SrCaSn2O6 (space group Pmn2_1), nitrogen substitutional on oxygen (N_O) (site 4 of 4), 1 in 24
functional: GGA-PBEsol
remark: doubtful: the cell isn't fully relaxed
substitution energy: 5.19 eV

Ta2Nb4As3P3 (space group P1), zirconium substitutional on niobium (Zr_Nb) (site 3 of 4), 1 in 16
functional: GGA-PBEsol
remark: doubtful: it relaxed to a cell whose proportions differ from the given one's by over 8%
substitution energy: -0.45 eV

AlB2-type TiB2 (space group P6/mmm), Al substituting for Ti, 1 in 8
functional: MS0
remark: doubtful: it includes the strain energy of another functional's geometry
substitution energy: 3.38 eV

AlB2P3 (space group P3m1), silicon substitutional on phosphorus (Si_P) (site 4 of 6), 1 in 18
functional: HSE06
substitution energy: 2.01 eV

Ca2Zn4Ga3Si (space group P-4m2), indium substitutional on zinc (In_Zn) (site 3 of 3), 1 in 12
functional: GGA-PBEsol
substitution energy: 0.50 eV

Ba4Rh2Ag (space group I-42d), copper substitutional on silver (Cu_Ag), 1 in 4
functional: AM05
remark: doubtful: it includes the strain energy of another functional's geometry
substitution energy: 0.72 eV

Ta3Nb2TiC6 (space group P-1), silicon substitutional on carbon (Si_C) (next to 2 Nb, 3 Ta and 1 Ti), 1 in 12
functional: SG4
remark: doubtful: it includes the strain energy of another functional's geometry
substitution energy: 3.26 eV

MgRu2Ge2 (space group I4/mmm), Mn substituting for Mg, 1 in 5
functional: HSE06
remark: doubtful: it includes the strain energy of another functional's geometry
substitution energy: 0.54 eV

V4Ru3Co (space group P4/mmm), molybdenum substitutional on ruthenium (Mo_Ru) (8-fold site), 1 in 12
functional: r2SCAN+rVV10
substitution energy: -0.12 eV

CoPdGe2Si2 (space group R3m), aluminum substitutional on silicon (Al_Si) (4-fold site), 1 in 8
functional: r2SCAN+SOC
remark: doubtful: it includes the strain energy of another functional's geometry
substitution energy: -0.76 eV

TiCrN2 (space group P-3m1), tin substitutional on chromium (Sn_Cr) (site 1 of 2), 1 in 12
functional: r²SCAN
remark: not the ground state
substitution energy: 3.69 eV

Pt2S2SeTe (space group Cm), chromium substitutional on platinum (Cr_Pt) (next to 1 S, 2 Se and 3 Te), 1 in 12
functional: HSE06
remark: doubtful: it includes the strain energy of another functional's geometry
substitution energy: -0.12 eV

Pd9Al2Bi (space group P4/mmm), tin substitutional on bismuth (Sn_Bi), 1 in 4
functional: rev-vdW-DF2
remark: doubtful: it includes the strain energy of another functional's geometry
substitution energy: -1.10 eV

RaB2SnO6 (space group R-3), lead substitutional on tin (Pb_Sn), 1 in 7
functional: HSE06
substitution energy: 2.99 eV

CoPtZn2 (space group Fm-3m), copper substitutional on zinc (Cu_Zn), 1 in 16
functional: MACE-MPA-0 (machine-learned potential)
substitution energy: 0.63 eV

PbSnSTe (space group P1), Se substituting for Te (next to 2 Pb and 4 Sn), 1 in 8
functional: HSE06
remark: doubtful: the cells may differ in a second way, such as a distortion that only some of them made, so their differences needn't come from the stated change
substitution energy: -0.17 eV

Sr3CaO4 (space group Cmmm), phosphorus substitutional on oxygen (P_O) (next to 2 Ca and 4 Sr), 1 in 16
functional: r²SCAN
substitution energy: 6.38 eV

In3Ga5Sb8 (space group P3m1), cadmium substitutional on gallium (Cd_Ga) (site 1 of 5), 1 in 15
functional: PET-MAD-S 1.6+D3(BJ) (machine-learned potential)
substitution energy: 0.36 eV

Ru2GaB (space group C2/c), platinum substitutional on ruthenium (Pt_Ru), 1 in 12
functional: rev-vdW-DF2
remark: doubtful: it includes the strain energy of another functional's geometry
substitution energy: 0.21 eV

In5GaP4Sb2 (space group Cm), magnesium substitutional on indium (Mg_In) (site 2 of 5), 1 in 15
functional: GGA-PBEsol
substitution energy: -0.17 eV

Ti2Co (space group Fd-3m), magnesium substitutional on titanium (Mg_Ti) (6-fold site), 1 in 16
functional: HSE06
substitution energy: 1.30 eV

Cu2HgSnTe4 (space group I-42m), cobalt substitutional on tin (Co_Sn), 1 in 4
functional: r2SCAN+rVV10
remark: doubtful: it includes the strain energy of another functional's geometry
substitution energy: 0.86 eV

eta-Ti3Cu3O, fluorine substitutional on oxygen (F_O), 1 in 4
functional: r2SCAN+rVV10
substitution energy: 2.33 eV

Hf2Pd3In (space group P-3m1), aluminum substitutional on indium (Al_In), 1 in 6
functional: HSE06
substitution energy: -0.41 eV

GeSi4 (space group I4_1/amd), tin substitutional on germanium (Sn_Ge), 1 in 10
functional: LDA
remark: doubtful: it includes the strain energy of another functional's geometry
substitution energy: 0.47 eV

InAl5P4Sb2 (space group P3m1), germanium substitutional on antimony (Ge_Sb) (next to 1 Al and 3 In), 1 in 6
functional: GGA-PBEsol
substitution energy: -0.27 eV

Mo6IrCu (space group Pm-3), lithium substitutional on copper (Li_Cu), 1 in 4
functional: r2SCAN+SOC
substitution energy: 0.57 eV

HfZr4Zn3 (space group P4/mmm), titanium substitutional on zirconium (Ti_Zr) (next to 4 Hf, 4 Zn and 4 Zr), 1 in 16
functional: r2SCAN+SOC
remark: doubtful: it includes the strain energy of another functional's geometry
substitution energy: 0.17 eV

CuInTe2 (space group I-42d), Si substituting for In, 1 in 8
functional: HSE06
substitution energy: 2.15 eV

YRh2Pt (space group C2/m), aluminum substitutional on platinum (Al_Pt) (site 1 of 2), 1 in 9
functional: GGA-PBEsol
substitution energy: -0.15 eV

IrAs3 (iridium triarsenide) (space group Im-3), lead substitutional on arsenic (Pb_As), 1 in 24
functional: optB88-vdW
remark: doubtful: it includes the strain energy of another functional's geometry
substitution energy: 1.74 eV

La2Au4AgGa3 (space group C222), tin substitutional on gallium (Sn_Ga) (4-fold site), 1 in 9
functional: PET-OMat-S (machine-learned potential)
substitution energy: -0.24 eV